First-principles data

AlSb (F-43m) with Si on 3.12% of the Sb sites (5.4×10²⁰ cm⁻³) (periodic array of neutral dopants, at the undoped r2SCAN+rVV10 lattice, no spin-orbit coupling) was studied in TASK on r²SCAN geometries (remark: not checked against measurements), where its number of free holes per dopant atom equals 1.